Calculated properties

a-HfO2 (6.7 OH/nm²), (cyclopentadienyl)tris(dimethylamido)hafnium adsorbed on a full inhibitor layer of pyrrole (bound by pyrrole + OH* → C4H4N* + H2O; 3.3 per nm²), 1.19 nm² periodic slab model by optB88-vdW//r2SCAN+rVV10 (remark: not checked against measurements; one patch of a glass that a learned potential made) -> adsorption energy of the intact molecule, negative when bound -1.27 eV